Q: What does HSE06 give for Ir2CuAl in P4mm (remark: doubtful: it includes the strain energy of another functional's geometry)?
A: The formation energy is -0.2 eV per atom.

Task: estimate the r²SCAN result for tetragonal Be2 Li2 P1 Sb1 in P4mm, No. 99.
Answer: formation energy -0.4 eV per atom

Task: estimate the HSE06 result for CsKPdC2 in P3m1.
Answer: formation energy 0.0 eV per atom

Q: What does PET-OMat-S (machine-learned potential) give for cubic Cu1 In1 Pd1 Ti1 in F4̄3m, No. 216?
A: The formation energy is -0.4 eV per atom.

Q: What does HSE06 give for monoclinic Bi6 La2 Lu1 Y3 in C2/m, No. 12?
A: The formation energy is -1.2 eV per atom.

Q: What does GGA-PBEsol give for tetragonal Ni3 W1 in I4/mmm, No. 139?
A: The formation energy is -0.1 eV per atom.

Q: What does HSE06 give for tetragonal Br4 I2 Rb2 Te1 in I4/m, No. 87?
A: The formation energy is -1.1 eV per atom.

Task: estimate the AM05 result for NaSrRhF6 in P312.
Answer: formation energy -2.7 eV per atom